PtSTe (P3m1) by DFT-PBEsol -> unit-cell parameter a 3.827 Å, lattice parameter c 4.772 Å
ordered Si<sub>0.5</sub>Ge<sub>0.5</sub> (Imm2), arsenic atom occupying a germanium lattice site, doped at 1 in 16, biaxially strained by -1% in the (001) plane (tetragonal {100}) by DFT-PBEsol -> unit-cell parameter a 3.877 Å, cell length b 6.706 Å, lattice parameter c 6.885 Å, average nearest-neighbor distance at the 4-coordinate dopant site 2.451 Å, atomic volume change ΔΩ/Ω<sub>0</sub> 0.244 %
ordered Sc<sub>0.6</sub>In<sub>0.4</sub>N (C2/m) by DFT-PBE -> unit-cell parameter a 10.71 Å, cell length b 3.266 Å, lattice parameter c 7.970 Å, density ρ 5.942 g/cm³, average nearest-neighbor distance 2.259 Å, angle between the a and c axes of the conventional cell 119.4 degrees
ordered Zr<sub>0.5</sub>Ti<sub>0.5</sub>Si (Pmn2<sub>1</sub>) by DFT-PBEsol -> unit-cell parameter a 3.698 Å, cell length b 6.694 Å, lattice parameter c 5.138 Å, density ρ 5.098 g/cm³, average nearest-neighbor distance 2.524 Å, smallest interatomic separation 2.425 Å
rock-salt sodium bromide, lithium atom occupying a sodium lattice site, 1 out of 16 by DFT-PBEsol -> unit-cell parameter a 5.902 Å, average nearest-neighbor distance at the 6-coordinate dopant site 2.845 Å, atomic volume change ΔΩ/Ω<sub>0</sub> -1.453 %
FeCo5 (P-6m2), Ni substituting for Co (site 3 of 3), 2.22% Ni by DFT-PBEsol -> unit-cell parameter a 2.456 Å, lattice parameter c 12.04 Å, average nearest-neighbor distance at the 12-coordinate dopant site 2.448 Å, atomic volume change ΔΩ/Ω<sub>0</sub> 0.083 %
Nb1 S3 Se1 Sn1 (P3m1), chlorine atom occupying a sulfur lattice site (site 1 of 3), doped with 16.7% chlorine by PBE+D3(BJ) -> unit-cell parameter a 3.555 Å, lattice parameter c 11.77 Å, average nearest-neighbor distance at the 3-coordinate dopant site 2.621 Å, atomic volume change ΔΩ/Ω<sub>0</sub> 1.681 %
Hf3 N1 Zn1 (Cmcm) by DFT-r2SCAN -> unit-cell parameter a 3.315 Å, cell length b 11.22 Å, lattice parameter c 8.764 Å
Ni1 Pd1 Si2 (P2<sub>1</sub>/m), antimony atom occupying a silicon lattice site (6-fold site), 1 out of 16 by DFT-PBE -> unit-cell parameter a 5.424 Å, cell length b 3.470 Å, lattice parameter c 5.972 Å, average nearest-neighbor distance at the 6-coordinate dopant site 2.582 Å, atomic volume change ΔΩ/Ω<sub>0</sub> 2.650 %
RbCl (Cmmm), under -1.2% of biaxial strain in the (110) plane by DFT-PBEsol -> unit-cell parameter a 5.432 Å, cell length b 5.525 Å, lattice parameter c 3.841 Å
chalcopyrite InGaP2 (I-42d) by DFT-PBEsol -> unit-cell parameter a 5.663 Å, lattice parameter c 11.23 Å, density ρ 4.544 g/cm³, average nearest-neighbor distance 2.405 Å, smallest interatomic separation 2.362 Å
As2 Cu2 Sr1 (I4/mmm), gold atom occupying a copper lattice site, 1 out of 10 by DFT-r2SCAN -> unit-cell parameter a 4.217 Å, lattice parameter c 10.87 Å, average nearest-neighbor distance at the 4-coordinate dopant site 2.628 Å, atomic volume change ΔΩ/Ω<sub>0</sub> 1.792 %
ordered Hf<sub>0.5</sub>Ti<sub>0.5</sub>N (C2/m) by DFT-PBEsol -> unit-cell parameter a 10.22 Å, cell length b 3.089 Å, lattice parameter c 5.365 Å, angle between the a and c axes of the conventional cell 99.92 degrees
ordered Ge<sub>0.3</sub>Si<sub>0.7</sub> (Cm), tin atom occupying a germanium lattice site (site 1 of 3), 1 out of 9 by DFT-PBEsol -> unit-cell parameter a 6.783 Å, cell length b 3.917 Å, lattice parameter c 16.13 Å, average nearest-neighbor distance at the 4-coordinate dopant site 2.548 Å, atomic volume change ΔΩ/Ω<sub>0</sub> 1.534 %
B2 In1 N4 Y1 (Cm) by DFT-PBE -> unit-cell parameter a 12.49 Å, cell length b 2.880 Å, lattice parameter c 6.498 Å, density ρ 4.547 g/cm³, average nearest-neighbor distance 1.685 Å, angle between the a and c axes of the conventional cell 118.4 degrees
Hf1 O8 Ti1 Zr2 (Pm) by DFT-PBE -> unit-cell parameter a 5.592 Å, cell length b 3.354 Å, lattice parameter c 6.481 Å